According to ωB97X-D3(BJ), gaseous AlH(SiHCl2)(CH3) has a dipole moment of 2.17 D.

At the rev-vdW-DF2 level, gaseous ZrC17H34O6, the monomer of Zr2(C8H13O3)2(OiPr)6 (C8H13O3 has SMILES CC([O-])=CC(=O)OC(C)(C)C) (from the crystal with space group P-1, 2 formula units per primitive cell) shows a dipole moment of 1.71 D.

At the PBE0-D3(BJ) level, gaseous MnF2 shows a dipole moment of 0.00 D, a HOMO energy of -8.75 eV, a calculated HOMO-LUMO gap of 6.09 eV, a zero-point energy of 9.5 kJ/mol, a standard entropy at 298 K of 271 J/(mol K) and a harmonic wavenumber of the strongest infrared band of 738 cm-1.

According to scalar-relativistic r²SCAN, the Cd–Pt pair (neutral atoms, isolated) (lowest state found, a positive value means Pt is the positive end of the dipole) has a dipole moment (1.5 Å apart) of 0.24 D, a dipole moment (1.6 Å apart) of -0.52 D, a dipole moment (1.8 Å apart) of -1.63 D, a dipole moment (2 Å apart) of -2.14 D, a dipole moment (2.2 Å apart) of -2.19 D and a dipole moment (2.4 Å apart) of -1.80 D.